Computed values

Stillinger-Weber (force field) predicts that trigonal ordered Hg$_{0.5}$Zn$_{0.5}$S (P3m1) has a bulk modulus of 86 GPa. LDA predicts that rhombohedral SnHfO$_3$ (R3m) has a bulk modulus of 144 GPa. PBEsol gives Ti3N (Cmmm) a bulk modulus of 148 GPa. HSE06 predicts that CaAuAs (P-6m2) has a bulk modulus of 65 GPa.